{"formula": "NbCoZn", "sg": "P-62m, No. 189", "xc": "r2SCAN", "resistivity times mean free path along worst axis [×10⁻¹⁶ Ω m²]": 33.3, "spin polarisation of current [%]": -13}
{"formula": "Sr5Al2Sn5", "sg": "C2/m", "xc": "r2SCAN", "mean Bader charge (Sr) [e]": 1.35, "mean Bader charge (Al) [e]": 0.52, "mean Bader charge (Sn) [e]": -1.56}
{"formula": "IrCdTlH6", "sg": "P312", "xc": "r2SCAN+SOC", "valence spin splitting [meV]": 240, "conduction spin splitting [meV]": 250}
{"formula": "AgBi2PdO6", "sg": "R3", "xc": "r2SCAN", "states at the Fermi level [per eV per atom]": 0.20}
{"formula": "HfNbMn4", "sg": "F-43m, No. 216", "xc": "r2SCAN", "states at the Fermi level per eV per atom of its element (Hf 5d)": 0.48, "states at the Fermi level per eV per atom of its element (Nb 4d)": 0.62, "states at the Fermi level per eV per atom of its element (Mn 3d)": 0.37}
{"formula": "Sr2RhIr", "sg": "Cm", "xc": "r2SCAN+rVV10", "electrons per atom (filled shells, Rh 4d)": 8.4, "band centre from the Fermi level (filled shells, Rh 4d) [eV]": -2.67, "electrons per atom (filled shells, Ir 5d)": 8.2, "band centre from the Fermi level (filled shells, Ir 5d) [eV]": -2.56}
{"formula": "Gd3Pt2In3", "sg": "P-62m, No. 189", "xc": "r2SCAN", "states at Fermi level with spin-orbit coupling [per eV per atom]": 0.56}
{"formula": "CsPaV2O7", "sg": "P4/mmm, No. 123", "xc": "r2SCAN", "electron density of states mass [m_e]": 9.1, "effective density of conduction states at 300 K [per cm³]": 6.9e+20, "distance to the next conduction band of its spin [eV]": 0.00, "hole mass [m_e]": 8.4, "hole density of states mass [m_e]": 19, "effective density of valence states at 300 K [per cm³]": 2.2e+21}